## Ga₃B₂P₅ (Imm2)
MS1 results
atomic volume: 16.5 Å³ per atom